Calculated properties

crystal & system & functional & isotropic part of the ¹⁷O hyperfine tensor [MHz] & A$_{dip}$(¹⁷O) (A∥ = A$_{iso}$ + 2A_dip) [MHz] & ¹⁷O quadrupole coupling constant [MHz] & spin-up minus spin-down electron count in the atom's Voronoi cell [electrons] \\
\hline
sapphire (aluminum(III) oxide) & carbon atom occupying an oxygen lattice site complexed with a zinc atom occupying an aluminum lattice site, charge +2, spin 1/2, about C1 symmetry, nucleus: O with 3 Al at 1.79 to 1.91 Å, 2.59 Å from the atom with the most spin & DD-PBE0 on HSE06 geometries & -19.0 & -7.01 & 2.67 & 0.040 \\